First-principles data

At the MACE-MPA-0 (machine-learned potential) level, TiZr2WSi4 (Pmm2) shows a formation energy from the elements of -0.41 eV/atom.
At the DFT-r2SCAN level, MgZnSeTe (Pmm2) (remark: without LO-TO splitting) shows a highest-frequency Γ mode without LO–TO splitting of 287 cm^-1.
According to DFT-PBEsol, hexagonal diamond Si (P63/mmc) (+1% uniaxial strain along [1-100]) has a strain energy of 1.001 meV atom⁻¹ and a σ (uniaxial, tension positive) of 1.651 GPa.
According to DFT-PBEsol, CaW6O18 (P6/mmm) has an average volume per atom of 14.4 Å³/atom.
At the GFN1-xTB (tight binding) level, In3GaN4 (Pm) (+0.75% biaxial strain in the (001) plane) shows an average volume per atom of 16.2 Å³/atom.
According to DFT-r2SCAN, WTiO4 (Cmmm) (+2% biaxial strain parallel to (010)) has a density of states within about 0.2 eV of the Fermi energy of 0.683 states/eV per atom.
When Hf0.5Ti0.5O2 (Pbcn) is measured, the density is 7.21 g/cm³. At the DFT-PBEsol level, ordered Hf0.5Ti0.5O2 (P21/m) shows a ρ of 7.633 g/cm³, a mean nearest-neighbor separation of 1.970 angstrom, an a-axis lattice constant of 5.605 angstrom, a unit cell dimension b of 3.340 angstrom, a c of 7.182 angstrom and a conventional unit-cell parameter β of 110.0 °.
At the rev-vdW-DF2 level, Lu2AgTl (Fm-3m) (at 6 GPa) (remark: doubtful: the pseudopotential, basis or grid may have caused an error) shows a frequency of the lowest Γ-point optical mode (negative values denote imaginary frequencies) of 75.43 cm^-1.
At the DFT-PBEsol level, ordered In0.6Al0.4As (R3m) (+2% biaxial strain parallel to (0001)) shows an average volume per atom of 26.7 Å³/atom.
At the DFT-PBE level, ErNi3Al9 (R32) shows a formation energy from the elements of -0.52 eV/atom.
At the DFT-PBE level, ZrSi7C8 (P3m1) (remark: doubtful: it includes the strain energy of another functional's geometry) shows a formation energy from the elements of -0.15 eV/atom.
According to DFT (LDA), IrPtCo2Cu2 (P3m1) has a magnetization M of 0.60 Bohr magnetons per atom.